crystal, symmetry, theory, result
UCoAl, P-62m, r2SCAN meta-GGA, g(E_F) 0.80 per eV per atom
Rb2NbF6, P-3m1, r2SCAN meta-GGA, energy above the convex hull 0.0 meV atom⁻¹; cohesive energy 4.73 eV per atom; crystal density 4.15 g/cm3
Li5MgAu6, P2/m, r2SCAN meta-GGA, Au 5d electron count per atom (filled states) 9.8; occupied Au 5d band center relative to the Fermi level -4.57 eV
UHCl6, P-1, r2SCAN+rVV10, ΔH_f -1.62 eV per atom
Ru2ZrAl, P4/mmm, r2SCAN meta-GGA, lightness in the CIE L*a*b* color space 72; a* (CIELAB colour) -3; b* (CIELAB color) -3; C* 4
Nb14PtSn, Cmmm, r2SCAN meta-GGA, K_0 181 GPa
C24H23BrO3, P1, r2SCAN+rVV10, modulus of rigidity 4.1 GPa; E 11.0 GPa; Poisson's ratio (μ) 0.34; crystal density 1.50 g/cm3; bulk modulus (K) 11.2 GPa; universal anisotropy 2.8
Na3SF, Pnma, r2SCAN meta-GGA, m_e* 0.35 mₑ
ScGeSbO6, P42nm, r2SCAN meta-GGA, Ge quadrupolar coupling magnitude 10.5 MHz; max. NQR freq. (Ge) 1.73 MHz; V_zz(Sb) -4.54 ×10²¹ V/m²; (V_xx − V_yy)/V_zz at the Sb site 0.16; Sb quadrupolar coupling magnitude 59.6 MHz; max. NQR freq. (Sb) 17.8 MHz
Cu2In3Ga9, Immm, r2SCAN meta-GGA, "plasma energy 6.53 eV; RMS Fermi velocity 9.71 ×10⁵ m/s; product of resistivity and mean free path 11.9 ×10⁻¹⁶ Ω m²; ω_p,min 6.05 eV; largest intraband plasma frequency 7.15 eV; ρλ product along the best axis 10.4 ×10⁻¹⁶ Ω m²"
NbMoPd4, Pmmm, r2SCAN meta-GGA, K_0 226 GPa
Hf2Zr3TaN6, C2/m, r2SCAN meta-GGA, avg. Bader charge (Hf) 2.13 e; avg. Bader charge (Zr) 1.91 e; avg. Bader charge (Ta) 1.92 e; avg. Bader charge (N) -1.98 e
WMo2Te2Se2S2, P3m1, r2SCAN+rVV10, Te 5p electron count per atom (filled states) 4.0; occupied Te 5p band center relative to the Fermi level -3.45 eV; Se 4p electron count per atom (filled states) 4.2; occupied Se 4p band center relative to the Fermi level -3.95 eV; S 3p electron count per atom (filled states) 4.3; occupied S 3p band center relative to the Fermi level -4.79 eV
AgSn5Sb4, I4/mmm, r2SCAN+rVV10, modulus of rigidity 20.2 GPa; E 54.3 GPa; Poisson's ratio (μ) 0.35; crystal density 7.18 g/cm3; bulk modulus (K) 58.9 GPa; universal anisotropy 7.4
CuAu4Si, P4/mmm, r2SCAN meta-GGA, imaginary part of the interband dielectric function at 3 eV 7.0; imaginary part of the interband dielectric function at 5 eV 4.7
C8H15F6N2P, P21/m, r2SCAN + spin-orbit coupling, spin-splitting energy ΔE (VB) 0.00 meV; coefficient α of the SOC-induced valence-band spin splitting 0.00 eV Å; conduction-band spin splitting 0.00 meV; spin-splitting parameter α of the conduction band 0.00 eV Å
LaYPd4In2, P-6m2, r2SCAN meta-GGA, ΔH_f -0.86 eV per atom
PbHf(AsO4)2, C2/m, r2SCAN meta-GGA, V_zz(As) -7.81 ×10²¹ V/m²; (V_xx − V_yy)/V_zz at the As site 0.02; As quadrupolar coupling magnitude 58.7 MHz; max. NQR freq. (As) 29.4 MHz
Na2LiTaSe4, P-42m, r2SCAN + spin-orbit coupling, spin-splitting energy ΔE (VB) 0.00 meV; conduction-band spin splitting 5 meV; spin-splitting parameter α of the conduction band 0.09 eV Å
La3Ni2Sn3, Cmcm, r2SCAN meta-GGA, reflectivity (450 nm) 49 %; reflectivity (550 nm) 47 %; reflectivity (633 nm) 48 %; reflectivity (650 nm) 48 %
Rb5Re2N6, C2/c, r2SCAN meta-GGA, average atomic basin volume of rubidium from Bader analysis 28.1 Å3; average atomic basin volume of rhenium from Bader analysis 14.8 Å3; average atomic basin volume of nitrogen from Bader analysis 21.2 Å3
LaSc2O4, Fd-3m, r2SCAN meta-GGA, unscreened Drude plasma energy 3.02 eV; lowest plasmon frequency 1.50 eV; width of the transparent region above the plasmon frequency 3.74 eV; solar absorptance α_s (opaque) 71 %; VLT (10 nm film) 94 %; mean imaginary part of the interband dielectric function from 800 to 2500 nm 1.0
MoPd2Au, R3m, r2SCAN meta-GGA, real part of the relative permittivity at 633 nm -4.2; imaginary part of the dielectric function at 633 nm 21
Zr3Ti4, P63/m, r2SCAN meta-GGA, real part of the relative permittivity at 633 nm -2.2; imaginary part of the dielectric function at 633 nm 29